DFT results

Within r2SCAN+rVV10, the (101) surface of AgCuIn₂Te₄ in I-4, No. 82 (terminated by Ag over Te, from the bulk band edges) is found to have an ionization energy of 5.0 eV. Within hybrid DFT (HSE06), Ti on Ge's site in α-quartz GeO2 in P3121 (remark: shallow levels aren't counted) is found to have a highest stable charge of 1 e and a lowest stable charge of 0 e. Al on Mg's site in Sr2MgWO6 in I4/m was studied in r2SCAN with HSE06 band edges (remark: further charges may be stable), where its transition level above valence band (+1/0) equals 3.84 eV and its transition level below conduction band (+1/0) equals 0.62 eV. Within r2SCAN+rVV10, the (0001) surface of TlLuSe₂ in R-3m, No. 166 (terminated by half a plane of Tl over Se) is found to have a calculated gap at face of 1.20 eV. Within DFT (r2SCAN), the (111) surface of Ce₃Ga in Pm-3m, No. 221 (terminated by Ce₃Ga over Ce₃Ga) is found to have a surface energy of 1.0 J/m2. Within r2SCAN with HSE06 band edges, Si on As's site in PtAs2 in Pa-3 (in the growth that favours it most) is found to have a formation energy with Fermi level in mid gap of 0.20 eV. Within DFT (r2SCAN), CeHf₇O₁₆ in P1, No. 1 is found to have a volume of 11 Å³/atom. Within hybrid DFT (HSE06), Sn on Ge's site next to interstitial H in zinc-blende SiGe in F-43m (an ordered alloy) (remark: Sn_Ge–H_i(+1) can rearrange into a lower defect; Sn_Ge(0) can rearrange into a lower defect) is found to have a binding energy (positive if they attract) (Sn_Ge(0) + H_i(+1) → Sn_Ge–H_i(+1)) of 0.02 eV. Within hybrid DFT (HSE06), a fluorine–tin defect pair (Fᵢ–Sn_Si) in diamond cubic elemental silicon in Fd-3m, No. 227 is found to have a binding energy (positive if they attract) (Sn_Si(0) + F_i(+1) → Sn_Si–F_i(+1)) of -0.12 eV and a binding energy (positive if they attract) (Sn_Si(0) + F_i(-1) → Sn_Si–F_i(-1)) of 0.08 eV. Within DFT (r2SCAN), the (201) surface of CuMgO2 in Cmme (ending in O over Cu2Mg2O2) is found to have a calculated gap at face of 0.20 eV. Within hybrid DFT (HSE06), Sb on S's site in CoSbS3 in Pnma (site 4c at 0.5 0.25 0.6) is found to have a transition level above valence band (0/-1) of 0.52 eV and a transition level below conduction band (0/-1) of 0.53 eV. A vacancy–silicon defect pair (V_In–Si_Ga) in CuAu-I ordered InGaAs₂ (an ordered alloy) was studied in DFT (r2SCAN) (remark: Si_Ga–v_In can rearrange into a lower defect; v_In can rearrange into a lower defect), where its binding energy (positive if they attract) (Si_Ga(+1) + v_In(-1) → Si_Ga–v_In(0)) equals 0.41 eV. Within r2SCAN+rVV10 with HSE06 band edges, antisite tellurium on the selenium sublattice (Te_Se) in Cu₂HgSiTe₃Se in Cm, No. 8 (in the growth that favours it most) is found to have a formation energy with Fermi level in mid gap of -0.03 eV. Within hybrid DFT (HSE06), P on Si's site next to interstitial H in HfSiO4 in I41/amd is found to have a metastable transition level above valence band (-1/-2) of 5.40 eV, a metastable transition level below conduction band (-1/-2) of 1.84 eV, a metastable transition level above valence band (-2/-3) of 7.20 eV and a metastable transition level below conduction band (-2/-3) of 0.04 eV. Within DFT (r2SCAN), the (001) surface of Sr₂PtGe in P2₁/m, No. 11 (terminated by Sr over Pt) is found to have an outer atoms move out from slab middle (Sr) of -0.14 Å. A configurationally random alloy of Co₀.₂₅Zn₀.₇₅PtF₆ in R-3, No. 148 was studied in r2SCAN+U, where its mean sizes of spin moments in atomic spheres (Co) equals 2.64 μB. The (010) surface of CaZnFe(AsO₄)₂(O₂) in P-1, No. 2 (terminated by O over Fe (out of CaFe) and O, from the bulk band edges) was studied in r2SCAN+U, where its ionization energy equals 7.5 eV. Within r2SCAN+rVV10, a neutral bismuth monovacancy (V_Bi) in BaBi₂O₄ in C2/m, No. 12 (site 4i at 0.43 0 0.74, Bi-rich) is found to have a formation energy of 5.0 eV. Pu₃Br₇F in Cm, No. 8 was studied in r2SCAN+rVV10, where its formation energy equals -2.1 eV/atom. Lithium substituting for magnesium (Li_Mg) in Mg₂NF in I4₁/amd, No. 141 was studied in r2SCAN with HSE06 band edges (remark: further charges may be stable), where its transition level above valence band (0/-1) equals 1.16 eV and its transition level below conduction band (0/-1) equals 2.44 eV. A carbon–arsenic defect pair (Cᵢ–As_Si) in 4H-carborundum in P6₃mc, No. 186 was studied in hybrid DFT (HSE06), where its net spin moment (charge +3) equals 0 μB, its net spin moment (charge +2) equals 1 μB, its net spin moment (charge 0) equals 1 μB and its net spin moment (charge -1) equals 0 μB. A hydrogen interstitial defect (Hᵢ) in RbSb₂ in C2/m, No. 12 was studied in r2SCAN+rVV10 with HSE06 band edges, where its transition level above valence band (+1/-1) equals 0.51 eV and its transition level below conduction band (+1/-1) equals 0.37 eV. The (0001) surface of molybdenum sulfoselenide in P-3m1, No. 164 (terminated by S over Mo, from the bulk band edges) was studied in r2SCAN+rVV10, where its electron affinity equals 4.8 eV. The (001) surface of double perovskite Ca₂FeMoO₆ (terminated by Ca₂O₂ over 2 O, from the bulk band edges) was studied in r2SCAN+U, where its electron affinity equals 2.1 eV.